Calculations on ZrO₂ in the tetragonal P42/nmc structure with Yb replacing 6.25% of the cations, charge-balanced by vacancies on 1.56% of the O sites (stress-free, one quasi-random Zr30Yb2O63 cell) with r2SCAN+rVV10 yield a density of 6.317 g/cm³ and an effective polar phonon frequency of 227 cm-1. Calculations on antisite mixing between the sublattices of RhSi (P2₁3) (long-range order parameter 0.75, where 1 is ordered and 0 random) with GGA-PBEsol (remark: the lattice partly rebuilt itself on relaxing; not fully relaxed) yield a density of 8.04 g/cm³ and a volume change from the perfect crystal with as many sites (uncertain by 0.5 points or more) of 5.8 %. With GGA-PBEsol, we obtain for randomly placed interstitial H atoms in Al3Sc (Pm-3m) (12.0 per 100 lattice sites, begun on the site that a learned potential chose) (remark: the interstitials may not be on their most stable site) a density of 3.02 g/cm³ and a volume change from the perfect crystal with as many sites (uncertain by 0.5 points or more) of 2.6 %. With GGA-PBEsol, we obtain for randomly distributed Hf vacancies in HfSi (Pnma) (6.2 per 100 lattice sites, or 12% of the Hf sites) a density of 9.27 g/cm³ and a volume change from the perfect crystal with as many sites (uncertain by 0.5 points or more) of -1.1 %. Calculations on randomly distributed H interstitials in Ti (P6₃/mmc) (3.1 per 100 lattice sites) with GGA-PBEsol yield a density of 4.75 g/cm³ and a volume change from the perfect crystal with as many sites (uncertain by 0.5 points or more) of 0.2 %. Calculations on solid ruthenium acetylacetonate (Ru(acac)3) (molecular crystal, space group P21/c, 4 formula units per primitive cell, an ordered model of a disordered crystal) with rev-vdW-DF2 yield a density of 1.647 g/cm³ and a lattice constant along the unique axis of 7.417 Å. With r2SCAN+rVV10, we obtain for monoclinic (P21/c) Hf0.5Zr0.5O2 with Sr on 3.12% of the cation sites and compensating vacancies on 1.56% of the O sites (clamped to the polar phase's (001) plane at +2% biaxial strain, in its own lowest orientation, one quasi-random Zr16Hf15SrO63 cell) a density of 7.741 g/cm³ and an effective polar phonon frequency of 341 cm-1. With rev-vdW-DF2, we obtain for the HgI₂ crystal (molecular crystal, space group Cmc21, 2 formula units per primitive cell) a density of 6.444 g/cm³, a shortest lattice constant of 4.597 Å, a middle lattice constant of 7.454 Å, a longest lattice constant of 13.668 Å and a lowest optical phonon wavenumber at Γ of 10 cm-1. Calculations on GaN (wurtzite), La content 8.33% of cation sites (stress-free, one quasi-random Ga44La4N48 cell) with r2SCAN+rVV10 yield a density of 6.197 g/cm³, an effective polar phonon frequency (perpendicular to c) of 502 cm-1 and an effective polar phonon frequency (along c) of 475 cm-1. Calculations on P21/c monoclinic ZrO₂ with 6.25% La and 3.12% Si cation-site substitution and 1.56% compensating O-site vacancies (stress-free, one quasi-random Zr29La2SiO63 cell) with r2SCAN+rVV10 (remark: the monoclinic phase is strongly distorted) yield a density of 5.728 g/cm³ and an effective polar phonon frequency of 329 cm-1. With r2SCAN+rVV10, we obtain for P21/c monoclinic ZrO₂ with 3.12% Al and 3.12% Y cation-site substitution and 1.56% compensating O-site vacancies (stress-free, one quasi-random Zr30AlYO63 cell) a density of 5.731 g/cm³ and an effective polar phonon frequency of 345 cm-1. Calculations on Pca2₁ ZrO₂ with 3.12% Ca on cation sites, compensated by vacancies on 1.56% of O sites ((111) film at +2% biaxial strain, one quasi-random Zr31CaO63 cell) with r2SCAN+rVV10 yield a density of 5.779 g/cm³ and an effective polar phonon frequency of 278 cm-1. With GGA-PBEsol, we obtain for random substitution of silicon by nickel in NiSi₂ (Fm3̄m) (5.8 per 100 lattice sites, or 9% of the Si sites) a density of 5.20 g/cm³ and a volume change from the perfect crystal with as many sites (uncertain by 0.5 points or more) of -2.1 %. Calculations on monoclinic (P21/c) Hf0.5Zr0.5O2 with Cd on 9.38% of the cation sites and compensating vacancies on 4.69% of the O sites (stress-free, one quasi-random Zr15Hf14Cd3O61 cell) with r2SCAN+rVV10 yield a density of 7.697 g/cm³ and an effective polar phonon frequency of 331 cm-1. Calculations on the tetragonal (P42/nmc) phase of HfO₂ with cation-site V on 6.25% of cation sites and anion-site N on 3.12% of anion sites (stress-free, one quasi-random Hf30V2O62N2 cell) with r2SCAN+rVV10 (remark: the tetragonal cell is distorted, and is tetragonal only on average) yield a density of 10.179 g/cm³ and an effective polar phonon frequency of 109 cm-1. With r2SCAN+rVV10, we obtain for wurtzite ZnO with Li on 25% of the cation sites and B on 25% of the cation sites (stress-free, one quasi-random Zn24Li12B12O48 cell) a density of 4.409 g/cm³, an effective polar phonon frequency (perpendicular to c) of 473 cm-1 and an effective polar phonon frequency (along c) of 371 cm-1.